Computed values

Calculations on tantalum disulfide (space group R-3m, rhombohedral) (+2% uniaxial strain parallel to [0001]) with rev-vdW-DF2 yield a density of electronic states g(E) within roughly 0.2 eV on either side of the Fermi level of 0.499 states/eV per atom, a strain energy per atom of 0.935 meV atom⁻¹ and a uniaxial stress σ (positive in tension) of 0.884 GPa.
Calculations on Pb2SnZnSe4 (space group P4/mmm) (on the lattice of Pb2SnZnS4) with DFT-PBEsol yield a density of electronic states g(E) within roughly 0.2 eV on either side of the Fermi level of 0.123 states/eV per atom.
Calculations on PbHg3Te4 (space group Amm2) with vdW-DF yield a density of electronic states g(E) within roughly 0.2 eV on either side of the Fermi level of 0.259 states/eV per atom.
With hybrid DFT (HSE06), we obtain for ZnAg₂Sc₄Mg (space group R-3m, rhombohedral) a density of electronic states g(E) within roughly 0.2 eV on either side of the Fermi level of 0.625 states/eV per atom, an arithmetic mean of the Voigt and Reuss shear moduli of 38.73 GPa, an E_Hill of 98.74 GPa, a stiffness matrix element C11 of 137.6 GPa, a stiffness matrix element C12 of 48.76 GPa and a stiffness matrix element C13 of 33.41 GPa.
Calculations on 1T-vanadium disulfide with r2SCAN+D3(BJ) yield a density of electronic states g(E) within roughly 0.2 eV on either side of the Fermi level of 0.729 states/eV per atom and a mean magnitude of the group velocity on the Fermi surface of 3.105 10⁵ m/s.
Calculations on SrScPt2Ga2 (space group P-3m1) with DFT (r2SCAN) yield a density of electronic states g(E) within roughly 0.2 eV on either side of the Fermi level of 0.543 states/eV per atom, an arithmetic mean of the Voigt and Reuss shear moduli of 30.44 GPa, an E_Hill of 81.79 GPa, a stiffness matrix element C11 of 168.2 GPa, a stiffness matrix element C12 of 98.06 GPa and a stiffness matrix element C13 of 49.96 GPa.
Calculations on LaTiPt2Ge2 (space group P-3m1) with DFT-PBEsol yield a density of electronic states g(E) within roughly 0.2 eV on either side of the Fermi level of 0.640 states/eV per atom.
Calculations on SnCdCu₂SeTe₃ (space group Cm, monoclinic) (-1% uniaxial strain parallel to [100]) with DFT (LDA) yield a density of electronic states g(E) within roughly 0.2 eV on either side of the Fermi level of 0.074 states/eV per atom.
With DFT-PBEsol, we obtain for Ni₅Fe₂Cr (space group I4/mmm, tetragonal) (-1% biaxial strain parallel to (001)) (remark: doubtful) a density of electronic states g(E) within roughly 0.2 eV on either side of the Fermi level of 0.885 states/eV per atom, a DOS spin polarization near EF of -63.24 %, a largest on-site spin moment of 2.522 μB, a strain energy per atom of 2.025 meV atom⁻¹ and an average in-plane stress (tensile positive) of -3.056 GPa.
With DFT (r2SCAN), we obtain for GaBa₂Se (space group Cmcm, orthorhombic) (+3% shear, axes [100] and [001]) a density of electronic states g(E) within roughly 0.2 eV on either side of the Fermi level of 0.619 states/eV per atom, a strain energy per atom of 2.769 meV atom⁻¹ and a τ_shear of 0.795 GPa.
Calculations on InCr₂VB₄ (space group Pmmm, orthorhombic) with DFT (LDA) yield a density of electronic states g(E) within roughly 0.2 eV on either side of the Fermi level of 0.522 states/eV per atom.
With DFT (LDA), we obtain for W2VS3Se3 (space group Cm) (+3% biaxial strain in the (100) plane, other dimensions held) a density of electronic states g(E) within roughly 0.2 eV on either side of the Fermi level of 0.366 states/eV per atom.